Simulation summary

We ran PET-OMat-S (machine-learned potential) on ordered Cs0.25Rb0.75Au (R-3m) and found that its lowest optical-branch frequency at the BZ center (negative for an imaginary mode) is 24.92 cm^-1.
When the (110) surface plane of Fe3PtNi2 (P4/mmm) (slab thickness = 7.3 Å) is calculated with r²SCAN, the D(E) averaged from about 0.2 eV below to about 0.2 eV above E_F is 0.823 states/eV per atom and the maximum spin magnetic moment on a single atom is 3.319 μB.
When the (110) surface plane of NbAuAl (I4mm) (slab thickness = 8.4 Å) is calculated with HSE06, the D(E) averaged from about 0.2 eV below to about 0.2 eV above E_F is 0.437 states/eV per atom.
When a neutral Se vacancy (V_Se) (next to 4 Mg) in Mg2CdZn2Se5 (P1) (30-atom supercell, elemental reference states) is calculated with rVV10 (remark: doubtful: it includes the strain energy of another functional's geometry), the defect formation enthalpy ΔH_f is 3.58 eV.
When VHf2S6 (P-31m) is calculated with HSE06, the magnetization M is 0.11 μB/atom.
When the (100) surface plane of ordered ZnS0.6Se0.4 (Imm2) (slab thickness = 3.9 Å) is calculated with PBEsol, the surface formation energy is 0.39 J m-2.
When Fe5CoNi4 (P4/m) is calculated with SevenNet-l3i5 (machine-learned potential) (remark: doubtful: it relaxed to a cell whose proportions differ from the given one's by over 8%; without LO-TO splitting), the maximum zone-center phonon frequency (no LO-TO splitting) is 237 cm^-1.
When a Te atom occupying a Se lattice site (Te_Se) (site 1 of 2) in ordered PbS0.25Se0.75 (Cmmm) (substitution level 1/12) is calculated with MACE-MPA-0 (machine-learned potential), the substitution energy E_sub is 0.50 eV.
When the (110) surface plane of Zr2Pt2GaSb (I-42d) (slab thickness = 4.4 Å) is calculated with r²SCAN, the work function Φ is 3.91 eV.
When neutral antisite P on the Sb sublattice (P_Sb) (site 2 of 5) in In3Al3PSb5 (P3m1) (36-atom supercell, elemental reference states) is calculated with PBEsol, the defect formation enthalpy ΔH_f is -0.30 eV.
We ran r²SCAN on an Au atom occupying a Mg lattice site (Au_Mg) in Mg2ZrO4 (I41/amd) (substitution level 1/8) and found that its calculated width of the largest electronic gap close to E_F is 1.336 eV and its calculated highest occupied to lowest unoccupied eigenvalue gap is 0.454 eV.
We ran r²SCAN+SOC on ZrRuAl (P-62m) (remark: doubtful: it includes the strain energy of another functional's geometry) and found that its formation energy from the elements is -0.67 eV/atom.
When the neutral Ga self-interstitial (Ga_i) in Ga6P2AsSb3 (P1) (24-atom supercell, elemental reference states) is calculated with r²SCAN (remark: doubtful), the defect formation enthalpy ΔH_f is 2.07 eV.
When a P atom occupying a S lattice site (P_S) in HfTaS2Se2 (C2/m) (substitution level 1/12) is calculated with rVV10, the substitution energy E_sub is 1.43 eV.
When InAl9Sb10 (P1) is calculated with HSE06, the calculated width of the largest electronic gap close to E_F is 1.657 eV and the calculated highest occupied to lowest unoccupied eigenvalue gap is 1.657 eV.
When Ca2AlBiO6 (P21/c) is calculated with MACE-MPA-0+D3(BJ) (machine-learned potential), the compression modulus is 150 GPa.
We ran GAM on a two-dimensional structure of VPt2SSe5 and found that its calculated width of the largest electronic gap close to E_F is 0.332 eV and its calculated highest occupied to lowest unoccupied eigenvalue gap is 0.332 eV.
We ran MACE-MPA-0 (machine-learned potential) on NaBaSr3Ta3O12 (R-3m) and found that its largest normal-mode wavenumber at the simulation cell's Brillouin-zone center is 807.4 cm^-1.
When a neutral Mn vacancy in MnCo3Se4 (P-43m) (32-atom cell) is calculated with HSE06 (remark: doubtful), the net μ_spin per cell is 13 μB and the maximum spin magnetic moment on a single atom is 4.250 μB.
We ran WC on the (11-20) surface plane of SrCuAs (P63/mmc) (slab thickness = 8.4 Å) and found that its calculated minimum direct band gap is 0.699 eV.
When ordered Fe3Al0.25Ga0.75 (Imm2) is calculated with PET-OMat-S (machine-learned potential), the volume is 12.2 A^3/atom.
When a neutral Ga vacancy (V_Ga) in InGaAl2N4 (Amm2) (32-atom host supercell) is calculated with LDA, the net μ_spin per cell is 2.999 μB and the maximum spin magnetic moment on a single atom is 0.743 μB.
When the (11-20) surface plane of LaTlSeTe (R3m) (slab thickness = 8.9 Å) is calculated with PBEsol, the surface formation energy is 0.53 J m-2.
We ran r²SCAN+rVV10 on a Fe atom occupying a Zn lattice site (Fe_Zn) (next to 1 Se and 3 Te) in MgZn3Se2Te2 (P3m1) (substitution level 1/12) and found that its net μ_spin per cell is 4 μB and its maximum spin magnetic moment on a single atom is 3.384 μB.